Crystal & Case & Theory & Remark & Result \\
\hline
S penetration into stepped Rh(211) & S coverage 1.4 atoms/nm², from the most stable surface site to the most stable subsurface site up to 2.15 Å deep & r2SCAN+rVV10 on rescaled rev-vdW-DF2 geometries & not checked against measurements; the slab may have a lower magnetic state; the saddle leads to a state with a displaced host atom & overall barrier (without zero-point energy) 2.93 eV \\
F diffusion away from the bulk at the Si-terminated ZrSi₂(021) surface & axes c < a < b, the most weakly bound atom of an adsorbed layer of 9.8 F atoms/nm² (6 per cell), with the others left on the surface, from its most stable site up to 2.58 Å deep to that on the surface & rev-vdW-DF2 & not checked against measurements; metastable, as a structure with a displaced host atom lies lower; a whole plane shifted sideways, so it may depend on the slab's size; a lower minimum on the inner side makes the barrier from there higher; the saddle leads to a state with another adatom moved & overall barrier (without zero-point energy) 1.34 eV; zero-point correction to the barrier -0.01 eV; rate prefactor (300 °C) 4.9e+12 s⁻¹ \\
α-quartz SiO₂(10-10) with 7.6 vicinal silanols per nm² & etch step (*O)2SiF2 + HF(g) + NH3(g) → (*O)SiF3 + *OH + NH3(g) (HF breaking the Si-O back bond, with NH3 as the proton's relay; once the site has reacted with 1 HF), periodic slab with a lateral area of 1.31 nm² & HSE06-D3(BJ)//r2SCAN+rVV10 with a ωB97M-V cluster correction & r2SCAN+rVV10 missed its lab check on barriers; a better way to the gas may need less; a lower path may exist; a proton is already shared or passed in the adsorbed state & overall barrier (largest rise from any state to a later one, desorption included) 1.52 eV \\
amorphous AlOF (a-AlOF) & ligand transfer F* + Zn(C2H5)2 → C2H5* + ZnF(C2H5), which hands C2H5 to a top Al atom (originally bonded to 4 F and 2 O), lateral cell area of 1.39 nm² & RPBE//r2SCAN+rVV10 & r2SCAN+rVV10 missed its lab check on barriers; a more strongly bound state lies off this path; one site of one small amorphous model; the ligand ends on another atom; the starting site has a lower form & overall barrier (largest rise from any state to a later one, desorption included) 1.89 eV \\